Calculated properties

When gold incorporated on the silicon sublattice (Au_Si) in Si₂CN₄ (Aea2, No. 41) is calculated with DD-RSH-CAM (remark: spin-orbit coupling matters here, and is left out; less sure for a partly filled d or f shell; a charge may not be stable; the carriers may be the host's own), the transition level above valence band (+4/+3) is 0.45 eV, the transition level below conduction band (+4/+3) is 7.01 eV, the transition level above valence band (+3/+2) is 0.65 eV and the transition level below conduction band (+3/+2) is 6.81 eV.